DFT results

PBE+D3(BJ) predicts that Si_Se in trigonal elemental selenium (space group #152) (1 in 27) has a cell parameter a of 4.022 Å, a lattice parameter c of 5.054 Å, a ⟨dNN⟩ (dopant site, 2-fold coordination) of 2.424 Å and an atomic volume change ΔΩ/Ω0 of -3.368 %.
DFT-r2SCAN predicts that the (100) face of tetragonal ordered In0.8Al0.2As (space group #119) (4.3 Å film) has an EA of 3.55 eV.
DFT-PBEsol gives the (100) face of monoclinic ordered ZnS0.6Se0.4 (space group #5) (4.3 Å film) an EA of 4.03 eV.
r2SCAN+rVV10 predicts that the (110) face of face-centered cubic cobalt metal (3.7 Å film) has a magnetization M of 1.94 μ_B/atom.